Computed values

| crystal | case | method | remark | V(r = 0.45 Å) [eV] | V(r = 0.5 Å) [eV] | V(r = 0.6 Å) [eV] | V(r = 0.7 Å) [eV] | V(r = 0.8 Å) [eV] | V(r = 0.9 Å) [eV] |
|---|---|---|---|---|---|---|---|---|---|
| isolated neutral Mg–Cr atom pair | lowest state found, E(AB) − E(A) − E(B) | scalar-relativistic MP2 | not checked against measurements | 829.7 | 606.7 | 352.1 | 223.8 | 148.6 | 98.39 |